Compound  Symmetry  Case  Method  Remark  Result
Rh2CoGe  I4/mmm, #139  constrained to the Rh2CoSn lattice  LDA  -  orbital moment of the most magnetic element 0.125 μB
B2 CoFe  Pm-3m  +4.5% biaxial strain in the (110) plane, other dimensions held  LDA  -  orbital moment of the most magnetic element 0.059 μB; energy relative to the unstrained cell 65.61 meV/atom; mean in-plane stress, positive in tension 19.85 GPa
FePd2Ag  P4/mmm, #123  -  PBEsol  -  orbital moment of the most magnetic element 0.065 μB
VFeRhPt  Pmmm, #47  P = 3 GPa  PBEsol  doubtful  orbital moment of the most magnetic element 0.056 μB